DFT results

formula	symmetry	case	functional	remark	result
gas-phase dissociation Hf(NMe2)3(OAc)⁺ → Hf(NMe2)2(OAc)⁺ + NMe2	-	-	ωB97M-V//ωB97X-D3(BJ)	not checked against measurements	fragmentation energy at 0 K 2.22 eV
bare Ta(110)	-	ordered monolayer of the amine C8H19N (R-NH2 → RNH2*, R = octyl)	rev-vdW-DF2	this kind of calculation missed its lab check	surface coverage that minimizes the energy per molecule (out of 3.72, 4.35 and 5.21) 3.72 molecules/nm²
bare Al(111)	-	ordered monolayer of the thiol C11H25NS (R-SH → RS* + ½ H2, R = 11-aminoundecyl)	r2SCAN+rVV10 on rev-vdW-DF2 geometries	not checked against measurements; a thicker slab binds a little more weakly; a small difference, which magnifies errors	reaction energy ΔEr per molecule inserted into the monolayer (from 3.63 to 4.15 molecules/nm², negative if downhill) -1.5 eV; reaction energy ΔEr per molecule inserted into the monolayer (from 4.15 to 4.84 molecules/nm², negative if downhill) -1.7 eV
interstitial In near the interface of amorphous HfO2 on amorphous In3GaZn2O8	-	2.3 Å into the amorphous In3GaZn2O8 from interface 1, bonded to 5 O at charge +3, bonded to 1 In + 4 O at charge +1	HISS	one site in one model; shallow levels aren't counted; includes a wider rearrangement of the stack	most stable defect charge state with the Fermi energy at the amorphous In₃GaZn₂O₈ valence-band edge 3 e; defect charge state with the Fermi level at the conduction band edge of amorphous In₃GaZn₂O₈ 1 e
amorphous InGaZnO₄ quenched at 3 K/ps	-	Zn atom (bonded to 5 O at 1.92 to 2.17 Å), defect-free, quenched sample 6	r2SCAN with semicore states	such values missed their lab check; a learned potential made the glass; the sign means little, as η is near 1	⁶⁷Zn quadrupolar coupling constant C_Q -14.9 MHz
hydrogen-free a-SiOC containing 9 at.% carbon (Si₄₂C₁₀O₆₄ cell)	-	reaction Si-C + HCl → Si-Cl + H-C of one molecule with one Si-C bond, at one 1.89 Å bond picked as typical, with the attacked Si bonded to 2 O and 2 C, and the leaving C to 4 Si at angles of 82°, 112° and 120° to the bond	PBE0-D3(BJ) on r2SCAN+rVV10 geometries	not checked against measurements; the glass is a bond-switching model	reactant complex energy with respect to the isolated molecule and the empty glass -0.43 eV
monoclinic HfO₂	-	Sn-N pair (Sn(Hf)–N(O)), charge +2, spin 1/2, on the O site with 3 Hf at a mean 2.08 Å, about C1 symmetry, nucleus: Sn with 6 O at 2.01 to 2.21 Å, part of the defect, 3.15 Å from the atom with the most spin	DD-PBE0 on HSE06 geometries	-	site spin magnetisation (Voronoi-cell integration) 0.000 electrons
perovskite PbTiO3 with 6 Zr for Ti in 8 formula units	-	one quasi-random cell, stress-free	LDA	not checked against measurements	ΔE vs. 0.25 PbTiO₃ (perovskite) + 0.75 PbZrO₃ (perovskite) 36.9 meV per formula unit
otherwise H-covered Si(110)	-	band of the wag of SiH2 bonded to Ge and Si (one mode per cell) at the reacting site after the step Si2H6(g) → Si2H5* + H* (at two bonded surface atoms (bare Si and bare Ge)), 1.3 nm² cell	PBEsol	the product may have lower forms	harmonic frequency 673 cm^-1
monoclinic Ga₂O₃	-	Sn-Ca pair (Sn(Ga)–Ca(Ga)), charge 0, on the Ga site with 6 O at 1.94 to 2.07 Å, atom: Sn with 6 O at 2.02 to 2.12 Å, part of the defect	r2SCAN	-	ground-state Bader charge of Sn 2.55 e
MoO2Br2 adsorbed on Mo(321) precovered with 5.4 Si per nm²	-	1.11 nm² cell	RPBE//rev-vdW-DF2	the same calculation in rev-vdW-DF2 missed its lab check on clean surfaces; it may split as it lands	adsorption energy E_ads (negative = bound) -1.96 eV
α-quartz GeO2	P3121	In migration by the interstitial mechanism, path: the lowest for long-range travel along one line, charge +3	r2SCAN	a rival form or path lies close; an unconfirmed saddle; not checked against measurements	ΔVm (> 0 if the migration barrier rises under compression) -1.2 Å^3; rate of change of the diffusion barrier with equibiaxial tensile strain in the (001) plane -2 meV/%; lowest (signed) strain coefficient of the migration energy among orientations, under uniaxial tension along [100] -56 meV/%; maximum strain derivative of the migration barrier over orientations, uniaxial stress along [100] (tensile strain positive) 30 meV/%
periclase (MgO)	-	Fe at the Mg position (Fe(Mg)), charge +2, spin 2, about D4h symmetry, nucleus: Mg with 6 O at 2.06 to 2.16 Å, 4.25 Å from the atom with the most spin, mean of 2 alike	r2SCAN on HSE06 geometries	the isotropic part lacks core polarization	A_iso(²⁵Mg) -0.48 MHz; ²⁵Mg axial hyperfine parameter b (A∥ = a + 2b) -0.14 MHz
corundum (Al₂O₃)	-	Cu-Ca pair (Cuᵢ–Ca(Al)), charge +1, spin 1/2, about C1 symmetry, nucleus: O with 4 Al at 1.93 to 2.10 Å and 1 Cu at 2.02 Å, 2.02 Å from the atom with the most spin	PBEsol on HSE06 geometries	-	¹⁷O A_iso -10.9 MHz; anisotropic ¹⁷O hyperfine coupling constant b (A∥ = a + 2b) -7.91 MHz; quadrupolar coupling constant χ of oxygen-17 1.86 MHz; site spin magnetisation (Voronoi-cell integration) 0.041 electrons
amorphous Co50Mo50	-	melt-quenched, begun with parallel moments, atoms at rest, two spin channels in parallel	r2SCAN + Kubo-Greenwood on PBEsol geometries	the same calculation in PBEsol missed its lab check on glasses; spin mixing could raise it; this functional tends to overestimate metals' moments; a learned potential made the glass	electrical resistivity in the T → 0 limit 120 uOhm cm
2H-WSe2 (P63/mmc) with V on 12.5% of the W sites (2.0×10²¹ cm⁻³)	-	bulk layered crystal, periodic array of neutral dopants, at the undoped r2SCAN+rVV10 lattice, no spin-orbit coupling	TASK on r2SCAN+rVV10 geometries	not checked against measurements	magnetic moment per impurity atom 0.82 μB; spin magnetic moment at the V site 0.94 μB; moment carried by the atoms neighbouring vanadium -0.22 μB